[DFT-r2SCAN] Nd3Y4Pt3 (P63mc, hexagonal), interstitial H atom (H_i) (remark: 4f moments left out): H binding energy (one added atom) = 0.97 eV, volume change on inserting one H atom = 1.9 Å3, change in total magnetization of the cell upon insertion of one H atom = -1.07 Bohr magnetons
[DFT-r2SCAN] Cr4BeB4 (C2/m, monoclinic), interstitial H atom (H_i) (remark: in a cell of 36 atoms): H binding energy (one added atom) = -1.01 eV, volume change on inserting one H atom = 3.1 Å3
[DFT-r2SCAN] FeNi4Al (P4/mmm, tetragonal), interstitial H atom (H_i) (remark: in a cell of 24 atoms): H binding energy (one added atom) = 0.31 eV, volume change on inserting one H atom = 1.7 Å3
[DFT-r2SCAN] FeNi5Ga2 (P4/mmm, tetragonal), interstitial H atom (H_i): H binding energy (one added atom) = 0.33 eV, volume change on inserting one H atom = 1.7 Å3, change in total magnetization of the cell upon insertion of one H atom = -0.74 Bohr magnetons, loss of net moment upon insertion of a single hydrogen atom = 0.74 Bohr magnetons
[DFT-r2SCAN] LuSc2P3 (P-3m1), interstitial H: H binding energy (one added atom) = -0.73 eV, volume change on inserting one H atom = 1.6 Å3, change in total magnetization of the cell upon insertion of one H atom = 0.00 Bohr magnetons
[DFT-r2SCAN] La2Pd (C2/m), interstitial H: H binding energy (one added atom) = 0.98 eV, volume change on inserting one H atom = 3.9 Å3, change in total magnetization of the cell upon insertion of one H atom = -0.60 Bohr magnetons
[DFT-r2SCAN] LiAlSnSiN4 (P21/c, monoclinic), interstitial H atom (H_i) (remark: may include the filling of a band): H binding energy (one added atom) = -1.92 eV
[DFT-r2SCAN] Co12Zn3InN3 (R-3m, rhombohedral), interstitial H atom (H_i): H binding energy (one added atom) = 0.36 eV, volume change on inserting one H atom = 0.6 Å3, change in total magnetization of the cell upon insertion of one H atom = -3.3 Bohr magnetons, loss of net moment upon insertion of a single hydrogen atom = 3.30 Bohr magnetons